Calculated properties

crystal & symmetry & theory & result \\
\hline
AlSiO3 & P-31m & DFT-r2SCAN & theoretical energy gap 5.89 eV \\
Sr$_{3}$Cl$_{2}$F$_{4}$ & Amm2 & DFT-HSE06 & theoretical minimum vertical gap between the valence and conduction bands 7.23 eV \\
Cd$_{4}$ZnBe$_{3}$S$_{8}$ & P-4 & r2SCAN+rVV10 & bulk modulus 77 GPa \\
Cs6Ag3MnTa2Te12 & Fddd & r2SCAN+rVV10 & volumetric mass density 5.38 g cm⁻³; E$_{hull}$ (compound itself excluded from the hull) 59 meV per atom; cohesion energy 3.42 eV per atom \\